| Crystal | Space group | Case | Method | Remark | Result |
|---|---|---|---|---|---|
| M-phase (P21/c) Hf0.5Zr0.5O2 (011) film with 7 layers of metal ions and vacuum on both sides | - | interleaved Hf and Zr atomic planes, adsorbate-free | PBEsol on r2SCAN+rVV10 geometries | not checked against measurements | γ_surf (mean of both faces) 1.7 J/m2; relative energy ΔE referenced to monoclinic P21/c bulk 569.9 meV per cation; magnitude of the vacuum-level offset between the two faces 0.38 eV |
| Nb atom adsorbed on Nb–Si-terminated C40-NbSi2(11-20) | - | ideal bulk truncation, energetically most favorable termination | r2SCAN | not checked against measurements; a lower path may exist; may not be converged with the cell's size; uses lower magnetic states in which it wasn't relaxed; this ideal face wouldn't be stable in equilibrium | ν_0 along [001] from the Vineyard formula 5.4 THz; ν_imag at the saddle point (magnitude), along [001] 3.3 THz |
| amorphous InGaZnO4 | - | O atom (bonded to 1 Ga and 2 Zn; to 1 Ga and 3 Zn without the defect; 2.81 Å from the defect) at an O vacancy holding two H (charge 0; as two H on metals; the missing O was bonded to 3 In and 1 Zn; nearest metals In at 2.1 Å, In at 2.3 Å, Zn at 2.3 Å, In at 2.4 Å and Zn at 2.9 Å) | HSE06 on r2SCAN geometries | such values missed their lab check; a learned potential made the glass; includes a lasting rearrangement of the glass | electric quadrupole coupling constant C_Q of the O-17 nucleus 4.33 MHz |
| CsCl-type IrAl(110) roughened by a compact island of about half a monolayer of its own atoms | - | 101 Å² surface cell | r2SCAN | not checked against measurements; a wider cell would probably scatter more | k∥-conserving fraction of electron reflection 0.76; proportion of electrons scattered into another band on reflection 0.15 |
| dissociation of adsorbed CFC(O)O into adsorbed CC(O)O and F on Ir(111) | - | - | rev-vdW-DF2 | not checked against measurements | reaction energy at infinite separation of the adsorbed species -0.03 eV |
| NbN | P-6m2, hexagonal | vacancy-assisted Cu migration, Nb-site substitutional–vacancy pair, vacancy also on the Nb site | r2SCAN | - | q_Bader(Cu) at the transition state 0.55 e; local magnetic moment on Cu in the transition state 0.01 Bohr magnetons; relaxation volume ΔV_rel at the transition state -4.0 Å³; shortest Cu–N separation in the transition-state geometry 2.27 Å; shortest Cu–Nb separation in the transition-state geometry 2.82 Å |
| diamond cubic Si | Fd-3m, cubic | point defect Au(Si), charge state -1 | r2SCAN + T-matrix | not checked against measurements; rough, as its electronic state depends on the k-points; sensitive to a small gap between the defect's levels | resonance frequency for phonon scattering 1.8 THz |
| nickel film strained to the in-plane lattice constant of fcc Co(100) | - | - | r2SCAN+rVV10 | - | pseudomorphic strain of the layer relative to its own face-centred cubic (100) plane (positive when stretched) 1.1 % |
| the gas-phase dissociative ionization e⁻ + Pt(MeCp) → Pt + MeCp⁺ + 2 e⁻ | - | - | B2GP-PLYP-D3(BJ)//ωB97X-D3(BJ) | not checked against measurements; a ground state's spin is unsure | thermodynamic threshold (T = 0 K) 10.66 eV |
| a 6-atom Ir cluster on bare TiC(100) | - | unreacted with the surface | PBEsol | the same calculation in r2SCAN+rVV10 missed its lab check; a larger cell may hold a lower, longer shape | energy of the heaped or upright form less the flat-lying form 1.18 eV |
| gaseous CuCp | - | name: (cyclopentadienyl)copper | B2GP-PLYP-D3(BJ)//ωB97X-D3(BJ) | not checked against measurements | vertical ionization energy 7.71 eV; IP_ad 7.60 eV; vertical electron affinity (VEA) 0.66 eV |
| amorphous InGaO_x (In/Ga = 3/1) | - | O atom (of a hydroxyl; neighbours In at 2.22 Å (which has 6 O), In at 2.26 Å (6 O), In at 2.60 Å (7 O); H at 0.975 Å; 0.97 Å from the defect) at interstitial H (charge +1; as a hydroxyl; nearest metals In at 2.6 Å, In at 2.7 Å, In at 2.8 Å, Ga at 2.9 Å and In at 3.5 Å) | r2SCAN with a full core hole | such values missed their lab check; a learned potential made the glass | O K-edge absorption onset shift relative to the same atom without the defect 1.86 eV; O K-edge XAS centroid shift vs. the same atom in the defect-free structure 0.83 eV |
| the gas-phase dissociative electron attachment e⁻ + SiMe3(NiPr2) → SiMe3⁻ + NiPr2 | - | - | B2GP-PLYP-D3(BJ)//ωB97X-D3(BJ) | not checked against measurements | thermodynamic threshold (T = 0 K) 3.15 eV |
| gaseous InBr⁺ | - | doublet, cation of: indium monobromide | ωB97X-D3(BJ) | - | vibrational zero-point energy 0.015 eV; harmonic wave number ν̃_harm 239 cm⁻¹ |
| the aqueous cleavage of the Si-N bond of Si(NH2)3-N(SiH3)2 (a cluster model of silicon nitride) by F⁻ | - | 3 further explicit waters, etchant at 1 mol/L, associative path | ωB97M-V/C-PCM//B3LYP-D4 | this method missed its lab check; ωB97M-V's Si-N barriers are far below those from measured etch rates | effective activation Gibbs energy at 25 °C (maximum rise above the lowest preceding minimum, reactants included) 86.9 kJ/mol; lg(k/s⁻¹) per bond from Eyring theory at 25 °C and c(etchant) = 1 mol/L -2.4 |
| wurtzite AlN | P63mc | Zn on Al's site, net spin 2 μB at charge +1 and 1 μB at charge 0 | r2SCAN | one charge would lose its carrier to a band; such values missed their lab check | energy of the effective phonon mode at charge +1, 1D configuration coordinate for the +1/0 transition 39 meV; lattice relaxation energy in charge state 0, starting from the relaxed structure of charge state +1 0.38 eV; electron–phonon coupling strength (Huang–Rhys factor) in charge state 0, from the geometry of charge state +1 5.5; energy of the effective phonon mode at charge 0, 1D configuration coordinate for the +1/0 transition 48 meV; emission linewidth at 0 K for electron capture by the +1 charge state 0.41 eV |